Calculated properties

At the HSE level, InBPSb (R3m) shows a calculated E_gap of 0.00 eV.
At the r²SCAN level, monoclinic calcium tungsten oxide (CaWO4) (P2/c) ((100) biaxial strain, ε = -0.8%) shows an a of 5.192 angstrom, a lattice parameter b of 5.669 angstrom, a cell parameter along the c axis of 5.147 angstrom, a calculated density of 6.330 g/cc, a ⟨dNN⟩ of 1.905 angstrom and a shortest O–X distance (X in the first shell) of 1.777 angstrom. When unstrained CaWO4 (scheelite, I41/a) is measured, the density is 6.062 g/cm³.
At the HSE03 level, tetragonal intermetallic SrPt2GaAl (I-4m2) shows a lowest q = 0 optical phonon frequency ν_opt (minus sign if imaginary) of 93.57 cm-1.
At the HSE level, tetragonal intermetallic VCu (P4/mmm) shows a calculated E_gap of 0.00 eV.